When In(101) on TaB(101) (CrB structure) is calculated with r²SCAN+rVV10, the work of separation (WoS) is 2.34 J/m2, the min(W$_{sep}$, 2γ_metal) is 1.03 J/m2, the contact angle is 0 deg and the equilibrium interface separation d$_{eq}$ is 2.08 Å.

We ran HSE06 with spin–orbit coupling on the Zn$_{0.9375}$Cd$_{0.0625}$Se/AlP$_{0.8125}$Sb$_{0.1875}$ heterojunction, strained to Ge (110) (remark: this method failed a lab check: barrier for electrons) and found that its conduction band offset (second layer relative to the first layer) is -0.023 eV.